Compound	Space group	Theory	Result
lanthanum palladium boride (La2Pd6B)	P-3m1, trigonal	r2SCAN	electrons per atom (filled shells, La 5d) 2.1; band centre from the Fermi level (filled shells, La 5d) -3.12 eV; electrons per atom (filled shells, La 4f) 0.2; band centre from the Fermi level (filled shells, La 4f) -2.92 eV; electrons per atom (filled shells, Pd 4d) 9.2; band centre from the Fermi level (filled shells, Pd 4d) -3.52 eV
TlGeBrF6	P1, triclinic	r2SCAN	electrons per atom (filled shells, Ge 4p) 0.7; band centre from the valence band top (filled shells, Ge 4p) -4.78 eV; electrons per atom (filled shells, Br 4p) 5.0; band centre from the valence band top (filled shells, Br 4p) -0.90 eV; electrons per atom (filled shells, F 2p) 5.6; band centre from the valence band top (filled shells, F 2p) -2.85 eV
SrScPd2Al4 intermetallic	Amm2, orthorhombic	r2SCAN	electrons per atom (filled shells, Sc 3d) 1.7; band centre from the Fermi level (filled shells, Sc 3d) -1.77 eV; electrons per atom (filled shells, Pd 4d) 9.3; band centre from the Fermi level (filled shells, Pd 4d) -4.00 eV; electrons per atom (filled shells, Al 3p) 2.4; band centre from the Fermi level (filled shells, Al 3p) -2.77 eV
ScRu2In intermetallic	P4/mmm, tetragonal	r2SCAN	electrons per atom (filled shells, In 5p) 2.2; band centre from the Fermi level (filled shells, In 5p) -2.92 eV
BaAuZn2Al intermetallic	I4mm, tetragonal	r2SCAN	electrons per atom (filled shells, Al 3p) 3.2; band centre from the Fermi level (filled shells, Al 3p) -2.28 eV
NaH2I3	Cmc21	r2SCAN+rVV10	electrons per atom (filled shells, H 1s) 0.6; band centre from the valence band top (filled shells, H 1s) -5.14 eV; electrons per atom (filled shells, I 5p) 5.3; band centre from the valence band top (filled shells, I 5p) -1.69 eV
gadolinium cobalt bromide (Gd2Co2Br)	P-6m2, hexagonal	r2SCAN	electrons per atom (filled shells, Gd 5d) 2.2; band centre from the Fermi level (filled shells, Gd 5d) -2.45 eV; electrons per atom (filled shells, Gd 4f) 7.0; band centre from the Fermi level (filled shells, Gd 4f) -5.86 eV; electrons per atom (filled shells, Co 3d) 7.8; band centre from the Fermi level (filled shells, Co 3d) -2.55 eV
EuCl3·6H2O	P2/c, monoclinic	r2SCAN+rVV10	electrons per atom (filled shells, H 1s) 0.4; band centre from the valence band top (filled shells, H 1s) -6.22 eV; electrons per atom (filled shells, Cl 3p) 5.5; band centre from the valence band top (filled shells, Cl 3p) -0.59 eV